Computed values

Compound & Case & Method & Remark & Vacuum level (VL) shift due to the adsorbate, referenced to the adsorbate-free surface [eV] \\
\hline
amorphous SiO2 with 4.1 OH groups/nm² & intact adsorbed CoCp(CO)2, coverage 0.69 per nm² & r2SCAN on r2SCAN+rVV10 geometries & one small patch, and a learned potential made the glass; the surface is metastable, as it has a lower form & 0.15 \\